When a free-standing (-111) film of 8 cation layers cut from monoclinic (P21/c) Hf0.5Zr0.5O2 (Hf and Zr in alternate planes, bare) is calculated with r2SCAN+rVV10 (remark: not checked against measurements), the longitudinal surface stress along the 6.73 Å edge of the surface cell (negative if compressive) is 3.78 N/m, the surface stress ⊥ 6.73 Å cell edge (+ tensile, − compressive) is 2.27 N/m and the surface shear stress magnitude along the 6.73 Å cell vector is 0.13 N/m.